Simulation summary

o-hafnium(IV) oxide (Pca2<sub>1</sub>), V<sub>O</sub>-Sc<sub>Hf</sub> pair, charge +2, spin 1/2, on the O site with 3 Hf at a mean 2.10 Å, about C1 symmetry, nucleus: O with 2 Hf at 2.06 to 2.18 Å and 1 Sc at 2.09 Å, 2.73 Å from the atom with the most spin / r²SCAN on HSE06 geometries (remark: the electron may be partly the host's own; the sign means little, as η is near 1) / nuclear quadrupole coupling constant of ¹⁷O -1.06 MHz
alpha-aluminum(III) oxide, Zn<sub>Al</sub>-Si<sub>Al</sub> pair, charge -1, spin 1/2, about C1 symmetry, nucleus: O with 1 Si at 1.74 Å and 3 Al at 1.88 to 2.09 Å, 1.74 Å from the atom with the most spin / HSE06 (remark: this charge is never the stable one; the sign means little, as η is near 1) / nuclear quadrupole coupling constant of ¹⁷O -2.87 MHz / electric field gradient asymmetry parameter 0.99
hafnon (hafnium(IV) silicate), Bi<sub>Hf</sub>, charge 0, spin 1/2, about D2d symmetry, nucleus: O with 1 Si at 1.62 Å and 2 Hf at 2.09 to 2.29 Å, 4.57 Å from the atom with the most spin, mean of 4 alike / DD-PBE0 on HSE06 geometries (remark: the sign means little, as η is near 1) / nuclear quadrupole coupling constant of ¹⁷O -2.87 MHz